| Compound | Space group | Method | Result |
|---|---|---|---|
| monoclinic C2La6NSe3 | #12 | DFT-r2SCAN | stiffness matrix element C44 59.3 GPa; stiffness matrix element C55 59.1 GPa; stiffness matrix element C66 39.8 GPa; stiffness matrix element C15 -12.7 GPa; stiffness matrix element C25 12.8 GPa; stiffness matrix element C35 0.1 GPa |
| orthorhombic RuV5 | #65 | DFT-r2SCAN | stiffness matrix element C11 296 GPa; stiffness matrix element C12 214 GPa; stiffness matrix element C13 154 GPa; stiffness matrix element C22 304 GPa; stiffness matrix element C23 155 GPa; stiffness matrix element C33 363 GPa |
| tetragonal In4K | #139 | DFT-r2SCAN | stiffness matrix element C11 47.4 GPa; stiffness matrix element C12 22.8 GPa; stiffness matrix element C13 20.3 GPa; stiffness matrix element C33 72.0 GPa; stiffness matrix element C44 12.4 GPa; stiffness matrix element C66 15.4 GPa |
| AgIn2Ga | Amm2 | DFT-r2SCAN | stiffness matrix element C44 11.5 GPa; stiffness matrix element C55 17.7 GPa; stiffness matrix element C66 20.8 GPa |
| monoclinic As3SnTe6 | #11 | r2SCAN+rVV10 | stiffness matrix element C11 29.5 GPa; stiffness matrix element C12 24.2 GPa; stiffness matrix element C13 15.1 GPa; stiffness matrix element C22 69.6 GPa; stiffness matrix element C23 16.5 GPa; stiffness matrix element C33 28.6 GPa |
| monoclinic yttrium(III) selenide | #12 | r2SCAN+rVV10 | stiffness matrix element C46 7.2 GPa |
| monoclinic Te9V2 | #15 | r2SCAN+rVV10 | stiffness matrix element C46 2.0 GPa |
| triclinic O9Re2Sm3 | #2 | DFT-r2SCAN | stiffness matrix element C24 4.5 GPa; stiffness matrix element C25 -3.2 GPa; stiffness matrix element C26 2.9 GPa; stiffness matrix element C34 5.5 GPa; stiffness matrix element C35 9.5 GPa; stiffness matrix element C36 3.5 GPa |
| triclinic Mn8MoZr3 | #1 | DFT-r2SCAN | stiffness matrix element C11 182 GPa; stiffness matrix element C12 39.3 GPa; stiffness matrix element C13 39.5 GPa; stiffness matrix element C22 196 GPa; stiffness matrix element C23 33.3 GPa; stiffness matrix element C33 194 GPa |
| orthorhombic B4Mn3 | #71 | DFT-r2SCAN | stiffness matrix element C11 555 GPa; stiffness matrix element C12 140 GPa; stiffness matrix element C13 115 GPa; stiffness matrix element C22 378 GPa; stiffness matrix element C23 121 GPa; stiffness matrix element C33 534 GPa |
| orthorhombic AsCaMgSbSr | #36 | r2SCAN+rVV10 | stiffness matrix element C11 95.7 GPa; stiffness matrix element C12 31.1 GPa; stiffness matrix element C13 28.7 GPa; stiffness matrix element C22 71.1 GPa; stiffness matrix element C23 25.8 GPa; stiffness matrix element C33 52.9 GPa |
| cubic CuHfInPd | #216 | DFT-r2SCAN | stiffness matrix element C11 171 GPa; stiffness matrix element C12 137 GPa; stiffness matrix element C44 78.9 GPa |
| Cu2ZrS3 | C2/m | DFT-r2SCAN | stiffness matrix element C11 125 GPa; stiffness matrix element C12 44.9 GPa; stiffness matrix element C13 44.3 GPa; stiffness matrix element C22 130 GPa; stiffness matrix element C23 37.9 GPa; stiffness matrix element C33 71.0 GPa |
| tetragonal CaSbSc | #129 | r2SCAN+rVV10 | stiffness matrix element C11 91.5 GPa; stiffness matrix element C12 34.5 GPa; stiffness matrix element C13 30.0 GPa; stiffness matrix element C33 111 GPa; stiffness matrix element C44 32.9 GPa; stiffness matrix element C66 50.5 GPa |
| rhombohedral Au6GaSn | #148 | DFT-r2SCAN | stiffness matrix element C15 -2.1 GPa |
| monoclinic Al8Pd2Sr | #12 | DFT-r2SCAN | stiffness matrix element C44 64.0 GPa; stiffness matrix element C55 48.9 GPa; stiffness matrix element C66 45.1 GPa; stiffness matrix element C15 7.3 GPa; stiffness matrix element C25 -16.8 GPa; stiffness matrix element C35 -1.8 GPa |
| La2IrSi3 | Fmmm | DFT-r2SCAN | stiffness matrix element C44 44.0 GPa; stiffness matrix element C55 75.2 GPa; stiffness matrix element C66 44.7 GPa |
| Pd3Ag5 | Cmmm | DFT-r2SCAN | stiffness matrix element C11 154 GPa; stiffness matrix element C12 123 GPa; stiffness matrix element C13 120 GPa; stiffness matrix element C22 159 GPa; stiffness matrix element C23 106 GPa; stiffness matrix element C33 160 GPa |
| orthorhombic CoGe2Mg2Ru | #72 | DFT-r2SCAN | stiffness matrix element C11 199 GPa; stiffness matrix element C12 71.7 GPa; stiffness matrix element C13 46.5 GPa; stiffness matrix element C22 171 GPa; stiffness matrix element C23 69.5 GPa; stiffness matrix element C33 165 GPa |
| monoclinic N6NbSc2Zr3 | #12 | DFT-r2SCAN | stiffness matrix element C46 29.2 GPa |
| orthorhombic Mo3NbW4 | #47 | DFT-r2SCAN | stiffness matrix element C11 499 GPa; stiffness matrix element C12 174 GPa; stiffness matrix element C13 174 GPa; stiffness matrix element C22 455 GPa; stiffness matrix element C23 220 GPa; stiffness matrix element C33 450 GPa |
| monoclinic CuO7V2Zn | #5 | DFT-r2SCAN | stiffness matrix element C44 52.6 GPa; stiffness matrix element C55 36.8 GPa; stiffness matrix element C66 21.5 GPa; stiffness matrix element C15 -4.9 GPa; stiffness matrix element C25 -9.4 GPa; stiffness matrix element C35 -31.4 GPa |
| LiSm2IrO6 | P21/c | DFT-r2SCAN | stiffness matrix element C46 4.2 GPa |
| tetragonal Ag4Ba5Mg | #123 | DFT-r2SCAN | stiffness matrix element C11 38.4 GPa; stiffness matrix element C12 15.4 GPa; stiffness matrix element C13 16.5 GPa; stiffness matrix element C33 36.1 GPa; stiffness matrix element C44 12.3 GPa; stiffness matrix element C66 13.1 GPa |